{"compound": "ScZrGe2", "space_group": "P2/c", "method": "r²SCAN+rVV10", "bulk modulus [GPa]": 114}
{"compound": "Ba₂GeSe₃", "space_group": "P3₁, #144", "method": "DFT-r2SCAN", "bulk modulus [GPa]": 31}
{"compound": "CsNaLiSb", "space_group": "R3̄m, #166", "method": "r²SCAN+rVV10", "bulk modulus [GPa]": 11}
{"compound": "ZnGeSe₃", "space_group": "P222₁, #17", "method": "DFT-r2SCAN", "bulk modulus [GPa]": 37}
{"compound": "BC7", "space_group": "P63/mmc", "method": "r²SCAN+D4", "bulk modulus [GPa]": 157}
{"compound": "Li₂CaSiO₄ (lithium calcium orthosilicate)", "space_group": "I4̄2m, #121", "method": "DFT-r2SCAN", "bulk modulus [GPa]": 103}
{"compound": "Y₂Zr₇N₁₀", "space_group": "P6₃/mmc, #194", "method": "DFT-r2SCAN", "bulk modulus [GPa]": 210}
{"compound": "CsNb₅W₄Si₁₈N₃₆", "space_group": "Amm2, #38", "method": "DFT-r2SCAN", "bulk modulus [GPa]": 73}
{"compound": "V9Te8", "space_group": "Pm", "method": "DFT-r2SCAN", "bulk modulus [GPa]": 48}
{"compound": "CaY₄W₂O₁₂", "space_group": "C2/m, #12", "method": "DFT-r2SCAN", "bulk modulus [GPa]": 146}
{"compound": "Ag2Au3Sc5O10", "space_group": "Cmcm", "method": "DFT-r2SCAN", "bulk modulus [GPa]": 143}
{"compound": "Fe₂Co₂Al₇", "space_group": "C2/m, #12", "method": "DFT-r2SCAN", "bulk modulus [GPa]": 137}
{"compound": "Lu2TaC2Sb", "space_group": "P63/mmc", "method": "DFT-r2SCAN", "bulk modulus [GPa]": 144}
{"compound": "Hf₂PbB₃", "space_group": "P6̄m2, #187", "method": "DFT-r2SCAN", "bulk modulus [GPa]": 104}
{"compound": "LuBiSc₂(BO₃)₄", "space_group": "P1, #1", "method": "DFT-r2SCAN", "bulk modulus [GPa]": 123}
{"compound": "PaAl₂", "space_group": "P6/mmm, #191", "method": "DFT-r2SCAN", "bulk modulus [GPa]": 100}
{"compound": "Pr₃AlN", "space_group": "Pm3̄m, #221", "method": "r²SCAN+rVV10", "bulk modulus [GPa]": 80}
{"compound": "Pr₁₂In₅As₉", "space_group": "P31m, #157", "method": "r²SCAN+rVV10", "bulk modulus [GPa]": 68}
{"compound": "Cu(HSO₄)₂ (copper(II) bisulfate)", "space_group": "P2₁/c, #14", "method": "r²SCAN+U", "bulk modulus [GPa]": 33}
{"compound": "LiCoP2O7", "space_group": "P21", "method": "r²SCAN+U", "bulk modulus [GPa]": 70}
{"compound": "MnFe₂B₃", "space_group": "Cmcm, #63", "method": "DFT-r2SCAN", "bulk modulus [GPa]": 237}
{"compound": "HgBe₄Te₅", "space_group": "I4̄m2, #119", "method": "DFT-r2SCAN", "bulk modulus [GPa]": 55}
{"compound": "Mn₂TaSi", "space_group": "Fm3̄m, #225", "method": "r²SCAN+rVV10", "bulk modulus [GPa]": 263}
{"compound": "B2Se3", "space_group": "Cc", "method": "DFT-r2SCAN", "bulk modulus [GPa]": 72}